DFT results

gas-phase reaction Zn(OiPr)2 → ZnH(OiPr) + Me2CO by transition-state theory on ωB97M(2)//PBE0-D3(BJ) (remark: not checked against measurements) -> log10 of the high-pressure-limit unimolecular rate constant k∞ in s⁻¹ at 200 °C -2.7, log10 of the high-pressure-limit unimolecular rate constant k∞ in s⁻¹ at 300 °C 0.1, log10 of the high-pressure-limit unimolecular rate constant k∞ in s⁻¹ at 400 °C 2.0
hexagonal La₂O₃, La vacancy, total magnetic moment 0 μB for q = -1 and 1 μB for q = -2, metastable configuration at q = -2 by DD-r2SCAN (remark: one charge is never the lowest (negative U)) -> (2-/-) double acceptor level above the valence band 2.42 eV, (2-/-) double acceptor level below the conduction band 3.61 eV
bare Co(0001) surface, reaction [C2H5O]* + MoO2Cl2 → Cl* + [C2H5O]MoO2Cl at a full inhibitor layer of ethanol (bound by EtOH → C2H5O* + ½ H2; 5.4 per nm²), cell footprint 1.47 nm² by r2SCAN+rVV10 (remark: not checked against measurements) -> reaction energy to the adsorbed products, relative to the separated reactants -2.07 eV
C in Fd-3m, interstitial Co, charge -1, no free-carrier scattering, 1e20 defects/cm³ by r2SCAN + T-matrix and Boltzmann transport (remark: this method missed its lab check on dopants that give free carriers) -> average defect scattering rate of 4 THz phonons from the force-constant difference alone 3.2 ns⁻¹, average defect scattering rate of 6 THz phonons from the force-constant difference alone 25 ns⁻¹, average defect scattering rate of 8 THz phonons from the force-constant difference alone 150 ns⁻¹, average defect scattering rate of 12 THz phonons from the force-constant difference alone 280 ns⁻¹, average defect scattering rate of 16 THz phonons from the force-constant difference alone 240 ns⁻¹, average defect scattering rate of 24 THz phonons from the force-constant difference alone 180 ns⁻¹
interstitial H in a stack of amorphous Al₂O₃ between Mo(110) electrodes with 6.2 more O per nm², embedded 3.3 Å in the electrode at interface 1, 8.9×10¹³ cm⁻² by HSE06 (remark: one site in one model; only its sign was checked against measurements) -> change in n-type Schottky barrier height, ΔSBH_n (positive with rising EWF) -0.03 eV
hexagonal LiC₆ in P6/mmm, (101̄0) single crystal, in-plane transport perpendicular to [0001], fully diffuse surface scattering (p = 0) by r2SCAN + a Boltzmann size-effect model (remark: not checked against measurements; its bulk resistivity comes from a calculation that missed its lab check) -> resistivity at 295 K for a film thickness of 5 nm 9.52 micro-ohm cm, resistivity at 295 K for a film thickness of 10 nm 6.48 micro-ohm cm, resistivity at 295 K for a film thickness of 20 nm 4.63 micro-ohm cm
the reaction SiH3OC(CH3)(CHC(CH3)(O))* → SiH2OC(CH3)(CHC(CH3)(O))* + H* on Mo(321) by harmonic transition-state theory on rev-vdW-DF2 (remark: this method missed its lab check on barriers; a lower, chelated state may have been missed; it probably has a faster way to split) -> log10(kf/s⁻¹) at 200 °C 11.8, log10(kf/s⁻¹) at 300 °C 12.0, log10(kf/s⁻¹) at 400 °C 12.1
bare W(110), tetrakis(dimethylamido)hafnium adsorbed on a full inhibitor layer of (dimethylamino)trimethylsilane (bound by SiMe3(NMe2) → SiC5H14N* + ½ H2; 2.0 per nm²), less one molecule per cell,, 1.48 nm² cell by transition-state theory on optB88-vdW//r2SCAN+rVV10 (remark: not checked against measurements; with estimated vibrations) -> Arrhenius activation energy of molecular desorption at 250 °C 1.93 eV, log10 of the rate constant for non-dissociative desorption in s⁻¹ at 150 °C 0.6, log10 of the rate constant for non-dissociative desorption in s⁻¹ at 250 °C 5.1, log10 of the rate constant for non-dissociative desorption in s⁻¹ at 350 °C 8.0
the gas-phase dissociative electron attachment e⁻ + NEt3 → CH3CH2N(CH2)CH2CH3⁻ + CH3, parent molecule: triethylamine by r2SCAN-D4//ωB97X-D3(BJ) (remark: not checked against measurements) -> minimum energy thermochemically required for the reaction at 0 K 3.29 eV
SiMe3(NMe2) adsorbed on bare cubic TaN(100), distorted, adsorbed as the whole molecule, 0.65 per square nanometre by rev-vdW-DF2 (remark: the thin slab distorts; the surface is metastable, as it has a lower form; at best metastable, as a reacted form is lower in r2SCAN+rVV10) -> shortest adsorbate–surface N–Ta distance 2.48 Å
reaction Ni(tmeda)Cl* + Al(CH3)3Cl* → Ni(tmeda)(CH3)Cl* + Al(CH3)2Cl* on Al/Ni-terminated NiAl(110), tmeda: tetramethylethylenediamine by harmonic transition-state theory on r2SCAN+rVV10//rev-vdW-DF2 (remark: the same calculation in rev-vdW-DF2 missed its lab check on barriers; a bond is so stretched that an adsorbate may be little more than its pieces; the barrier may be far too high, as the path may not begin at the reactant's lowest pose; only an estimate, as no saddle converged; further bonds break past the saddle) -> log10 of the backward rate constant in site⁻¹ s⁻¹ at 300 °C and unit coverages -7.5
monoclinic (P21/c) ZrO2 with Be on 6.25% of the cation sites and compensating vacancies on 3.12% of the O sites, stress-free, one quasi-random Zr30Be2O62 cell by HSE06 (remark: not checked against measurements) -> mean optical dielectric constant 4.34
an isolated pair of neutral S and W atoms, lowest electronic state found, head-on collision, by centre-of-mass energy by scalar-relativistic PBE0 (remark: not checked against measurements; lacks spin-orbit coupling, which matters here) -> r_min at 1 eV 1.647 Å, r_min at 3 eV 1.597 Å, r_min at 10 eV 1.479 Å, r_min at 30 eV 1.301 Å, r_min at 100 eV 1.048 Å, r_min at 300 eV 0.815 Å
Ru(0001) with 4.0 F per nm² on its terrace, etch step *RuF4 + *F → RuF5(g) (the Ru is an adatom, and takes F from the terrace), 1.01 nm² cell by r2SCAN+rVV10 (remark: not checked against measurements; the initial surface has a lower form; the open-shell product is less sure) -> net reaction energy after product desorption 5.06 eV
orthorhombic Zr₅Rh₂In₄ in Pbam, relaxed using the r2SCAN functional, c the shortest axis and b the longest by r2SCAN + Boltzmann transport with a constant relaxation time (remark: this method missed its lab check on Hall coefficients for a constant mean free path; so anisotropic that a polycrystal's value can lie far from the mean) -> low-field Hall coefficient R0 for H ∥ a at T = 295 K -8.37 ×10⁻¹⁰ m³/C, low-field Hall coefficient R0 for H ∥ b at T = 295 K -4.02 ×10⁻¹⁰ m³/C, initial slope dρ_H/dB of the ordinary Hall resistivity at 295 K for B ∥ c (negative if electron-like) -44.0 ×10⁻¹⁰ m³/C, ordinary ⟨RH⟩ (295 K, B → 0, orientation average) -18.8 ×10⁻¹⁰ m³/C
gas-phase dissociative ionization e⁻ + IrCp(py) → IrCp + pyridine⁺ + 2 e⁻, py: pyridine by ωB97M-V//ωB97X-D3(BJ) (remark: not checked against measurements) -> minimum energy thermochemically required for the reaction at 0 K 12.65 eV
AlMe2Cl adsorbed on bare Si0.5Ge0.5(100), with buckled dimers (p(2×2)), adsorbed as the whole molecule, 0.82 per square nanometre by RPA@PBEsol//r2SCAN+rVV10 (remark: not checked against measurements; one random arrangement of the alloy; counts from the monomer, though the vapour can be largely dimers; at best metastable, as a reacted form is lower in r2SCAN+rVV10) -> adsorption energy, defined as E(adsorbate/surface) − E(surface) − E(free adsorbate) -1.63 eV
the gas-phase dissociation TaH⁺ → Ta + H⁺ by ωB97M-V//ωB97X-D3(BJ) (remark: not checked against measurements; includes a large, rough spin-orbit shift; an atom's spin-orbit lowering may be too small) -> energy change on dissociation at 0 K 8.45 eV
amorphous In-Zn oxide (In:Zn = 5:1), In atom (neighbours O at 2.09, 2.13, 2.14, 2.20, 2.26 and 2.47 Å; nearest metal In at 3.01 Å; 3.71 Å from the defect) at interstitial H (charge 0; as H on metal; nearest metals In at 2.0 Å, In at 2.1 Å, Zn at 3.1 Å, In at 3.2 Å and In at 3.5 Å) by r²SCAN (remark: a learned potential made the glass; the structure isn't a minimum in HSE06; this method's Ga and In couplings were 30 to 70% too small in two measured radicals; the isotropic part lacks core polarization; this form is never the stable one in HSE06) -> isotropic hyperfine interaction with the indium-115 nucleus -82.3 MHz, ¹¹⁵In hyperfine interaction along the principal axis of weakest coupling -80.2 MHz, second-strongest principal hyperfine coupling to the indium-115 nucleus -82.8 MHz, largest-magnitude principal value of the ¹¹⁵In hyperfine tensor -83.9 MHz
regular C-C bond with added 2 F near the interface of SiO2 on the polar faces of 4H-SiC (model 4), depth 1.1 Å in the 4H-SiC, SiO₂ on Si-face (0001), interface 1 by r²SCAN (remark: one site in one model; the passivant doesn't stay bonded at the defect; the defect moves or rebonds away from this site; not checked against measurements) -> binding energy of 2 F relative to free atoms (positive = bound), in charge state -1 before and after 7.42 eV
4-atom Ta cluster on α-cristobalite SiO₂(101) with 4.9 F per 100 Å², lowest-energy structure found, unreacted with the surface by HSE06+D3(BJ)//r2SCAN+rVV10 (remark: the same calculation in r2SCAN+rVV10 missed its lab check; rests on an intact structure that is metastable against reacting with the surface) -> per-atom dissociation energy of the supported cluster into isolated adatoms 3.89 eV, Eb/n relative to isolated gas-phase atoms (positive = bound) 4.27 eV, E_frag (2 + 2 atoms, fragments adsorbed) 6.10 eV
CF2C(O)CC(CF)O adsorbed on Cu(111) by RPBE//rev-vdW-DF2 (remark: the same calculation in rev-vdW-DF2 missed its lab check) -> formation energy relative to H₂O(g), CH₄(g), HF(g) and H₂(g) 14.11 eV
orthorhombic LaPdSn₂ in Cmcm, r2SCAN-relaxed structure, a < c < b by r2SCAN with spin–orbit coupling -> specific Sharvin conductance, (001) plane 0.449 ×10¹⁵ S/m², specific Sharvin conductance, (100) plane 0.420 ×10¹⁵ S/m², specific Sharvin conductance, (010) plane 0.268 ×10¹⁵ S/m², specific Sharvin conductance, (110) plane 0.416 ×10¹⁵ S/m², specific Sharvin conductance, (101) plane 0.423 ×10¹⁵ S/m², specific Sharvin conductance, (011) plane 0.442 ×10¹⁵ S/m²
aqueous-phase conversion of [Ga(H₂O)₆]³⁺ to [Ga(C₅H₇O₂)(H₂O)₄]²⁺ by uptake of C₅H₇O₂⁻ and loss of 2 H₂O, ligand, in any protonation state: acetylacetonate by ωB97M-V/SMD//B3LYP-D4 with 12 explicit outer waters (remark: this method missed its lab check; the method's mean absolute error on like measurements is 1.8 log units) -> log10 of the stability constant at 25 °C 11.8, standard free energy of reaction (ΔG°_r, 25 °C) -67.5 kJ mol⁻¹